Within DFT-PBEsol, a 3-atom Pt cluster on θ-TaN(0001) with a full layer of NH in the sites of the next N (remark: an idealized termination; the same calculation in r2SCAN+rVV10 missed its lab check; reactions weren't searched for, so a lower one may exist) is found to have an energy of the configuration with broken surface bonds relative to the lowest-energy intact one of -1.85 eV.